DFT-r2SCAN run on Y6Ga2N (Fm-3m) finished: energy of formation = -0.69 eV per atom
DFT-r2SCAN run on Cu₅Au₆In (P2/m) finished: energy of formation = -0.07 eV per atom
r2SCAN+U run on NaMnGe₂O₆ (C2/c) finished: energy of formation = -1.99 eV per atom
the bands' velocities (r2SCAN, with PBEsol's spin-orbit correction) run on Ba₂Au₃Zn (Imm2), spin-orbit: if heavy finished: plasma energy in r2SCAN, with any correction for spin-orbit coupling = 3.95 eV